{"compound": "AlGaP₂", "space_group": "P4̄m2, tetragonal", "system": "under biaxial strain of -1% in the (001) plane", "method": "DFT-r2SCAN", "elastic strain energy [meV atom⁻¹]": 1.792, "average in-plane stress (tensile positive) [GPa]": -1.514}
{"compound": "MnCr₂O₄ (manganese chromite)", "space_group": "F4̄3m, cubic", "system": "under biaxial strain of -1% in the (001) plane", "method": "SevenNet-0 (machine-learned potential)", "elastic strain energy [meV atom⁻¹]": 0.700, "average in-plane stress (tensile positive) [GPa]": -0.966}
{"compound": "InGa3B4O12", "space_group": "R32", "system": "-0.8% biaxial strain in the (0001) plane", "method": "MACE-MPA-0+D3(BJ) (machine-learned potential)", "elastic strain energy [meV atom⁻¹]": 1.854, "average in-plane stress (tensile positive) [GPa]": -3.904}
{"compound": "Ag₂K₂SeTe", "space_group": "P4mm, tetragonal", "system": "+2.4% strain applied along the [001] axis", "method": "DFT-r2SCAN", "elastic strain energy [meV atom⁻¹]": 1.160, "longitudinal stress in uniaxial tension (+) or compression (−) [GPa]": 0.679}
{"compound": "CdGe2SiTe5", "space_group": "P3m1", "system": "-1.6% biaxial strain in the (0001) plane", "method": "DFT (LDA)", "remark": "doubtful", "elastic strain energy [meV atom⁻¹]": 1.145}
{"compound": "SnCoNa₂O₄", "space_group": "C2/m, monoclinic", "system": "under biaxial strain of -2% in the (001) plane", "method": "PET-OMat-S (machine-learned potential)", "elastic strain energy [meV atom⁻¹]": 5.898, "average in-plane stress (tensile positive) [GPa]": -4.184}
{"compound": "SnSi₃O₈", "space_group": "P2/m, monoclinic", "system": "under biaxial strain of -1.6% in the (001) plane", "method": "MACE-MPA-0 (machine-learned potential)", "elastic strain energy [meV atom⁻¹]": 6.499, "average in-plane stress (tensile positive) [GPa]": -7.167}
{"compound": "Ga4P3As", "space_group": "P-4m2", "system": "-1.6% biaxial strain in the (001) plane", "method": "r2SCAN+D3(BJ)", "elastic strain energy [meV atom⁻¹]": 5.080, "average in-plane stress (tensile positive) [GPa]": -2.462}